First-principles data

## TiAl in P-6m2, no. 187, (0001) biaxial strain, ε = -3%
GGA-PBEsol results
remark: without LO-TO splitting
highest phonon wavenumber at q = 0 (without LO–TO splitting): 345 cm^-1